Si DB (back bonds: 2 Ge, 1 O) near the HfO2/SiO2/Si0.75Ge0.25(001) interface (Si0.75Ge0.25 pseudomorphic to Si), 0.4 Å into the Si0.75Ge0.25 from interface 4, the lower (001) face of Si0.75Ge0.25 against SiO2, total charge 0, reaction: Si-F + H2O → Si-OH + HF / HISS (remark: one path at one site in one model; the molecule starts bonded to another atom; not checked against measurements) / initial-state energy relative to the isolated neutral passivated site and gas-phase H2O: -1.46 eV
SiO2 on strained Si0.75Ge0.25(001), lattice-matched in-plane to Si, Si dangling bond (backed by two Si and one Ge, a centre of the Pb family) near the interface, 0.9 Å into the Si0.75Ge0.25 from interface 1, total charge 0, reaction: Si-Cl + H2O → Si-OH + HCl / r2SCAN+rVV10 (remark: one path at one site in one model; not checked against measurements) / initial-state energy relative to the isolated neutral passivated site and gas-phase H2O: -0.14 eV / relative energy of the transition structure (zero: neutral passivated defect alone + gaseous H2O): 0.53 eV / energy of the reaction end point, taking the isolated charge-neutral passivated site plus H2O(g) as zero: 0.35 eV
first-layer C_Si antisite with one dangling bond and three C nearest neighbors close to the SiO2 interface on the polar surfaces of 4H-SiC (model 4), 0.9 Å into the 4H-SiC from interface 1, the Si face, (0001), of 4H-SiC against SiO2, total charge 0, reaction: C-H + H2O → C-OH + H2 / HSE06 (remark: one path at one site in one model; not checked against measurements) / initial-state energy relative to the isolated neutral passivated site and gas-phase H2O: 0.29 eV / relative energy of the transition structure (zero: neutral passivated defect alone + gaseous H2O): 5.12 eV
Si dangling bond back-bonded to three Si atoms near the interface of a Si(001)/SiO2/HfO2 stack, 0.6 Å into the Si from interface 4, the lower (001) face of Si against SiO2, total charge 0, reaction: Si-H + H2O → Si-OH + H2 / r2SCAN (remark: one path at one site in one model; an end point may not be fully relaxed; the path dips below its start; not checked against measurements) / initial-state energy relative to the isolated neutral passivated site and gas-phase H2O: 0.23 eV